crystal, system, theory, remark, ΔE_VBM with respect to the wurtzite phase (aligned at anion sites) [eV], "shift of the conduction band minimum from its wurtzite-phase value, referenced to the anions [eV]"
"cubic rocksalt (B1) GaN with lithium and tantalum substituting 8.33% and 8.33% of the cations, respectively", "fully relaxed, single Ga40Li4Ta4N48 SQS", HSE06 on r2SCAN+rVV10 geometries, not checked against measurements, -0.39, 0.25
layered hexagonal AlN (layers constrained to be planar) with 8.33% of the cations replaced by Y atoms that fill adjacent basal planes one after another, "σ = 0, Al44Y4N48 supercell", HSE06 on r2SCAN+rVV10 geometries, not checked against measurements, 0.78, 0.05
held-flat layered hexagonal Al0.75Sc0.25N with As on the anion site at 8.33% occupancy, "fully relaxed, single Al36Sc12N44As4 SQS", HSE06 on r2SCAN+rVV10 geometries, not checked against measurements, 0.64, 0.06
B3-type ZnO with cation-site occupancies of 8.33% Na and 8.33% Al, "fully relaxed, single Zn40Na4Al4O48 SQS", HSE06 on r2SCAN+rVV10 geometries, not checked against measurements, 0.04, -0.10
halite-structured AlN with a cation-site Si occupancy of 2.08% and an anion-site C occupancy of 2.08%, "fully relaxed, single Al47SiCN47 SQS", HSE06 on r2SCAN+rVV10 geometries, not checked against measurements, 0.55, 0.69
"cubic rocksalt (B1) ZnO with sodium and gallium substituting 8.33% and 8.33% of the cations, respectively", "fully relaxed, single Zn40Na4Ga4O48 SQS", HSE06 on r2SCAN+rVV10 geometries, not checked against measurements, -0.16, 0.37
B3-type GaN with cation-site occupancies of 12.5% Ca and 12.5% Sn, "fully relaxed, single Ga36Ca6Sn6N48 SQS", HSE06 on r2SCAN+rVV10 geometries, not checked against measurements, -0.26, 0.00
B3-type GaN with cation-site occupancies of 8.33% Mg and 4.17% Ta, "fully relaxed, single Ga42Mg4Ta2N48 SQS", HSE06 on r2SCAN+rVV10 geometries, not checked against measurements, 0.37, -0.26